CoPt₂Ni in Pmmm, orthorhombic by PBEsol (remark: doubtful: it includes the strain energy of another functional's geometry) => formation energy from the elements -0.08 eV/atom
SnSi2CGe2 in Imm2 by vdW-DF-cx => theoretical electronic band gap 0.00 eV
ZnSnO3 in C2/m, (001) surface, 5.8 Å film by rigid-ion Morse (force field) => surface formation energy 1.07 J/m^2
AlCu(112̄0) in P6̄m2, hexagonal, 9.8 Å slab by PBEsol => density of states within about 0.2 eV of the Fermi energy 0.297 states/eV per atom
orthorhombic PdGe by PBE => density of states within about 0.4 eV of the Fermi energy 0.278 states/eV per atom
ordered Cd₀.₅Hg₀.₅S₀.₅Se₀.₅(112̄0) in R3m, rhombohedral, 4.2 Å slab by LDA => valence band maximum below the vacuum level 5.86 eV
In₂WO₆(001) in P4₂/mnm, tetragonal, 14.5 Å slab by PBE => valence band maximum below the vacuum level 4.79 eV
In₂Al₂P₃Bi in Pm, monoclinic by HSE06 => theoretical largest gap near EF 0.818 eV, theoretical HOMO-LUMO energy gap ΔEHL 0.818 eV